DFT results

KNaSb2O6 (R3)
functional: WC
remark: doubtful: it includes the strain energy of another functional's geometry
ΔH_mix relative to NaSbO3 (R-3) and KSbO3 (R-3): 13.51 meV/atom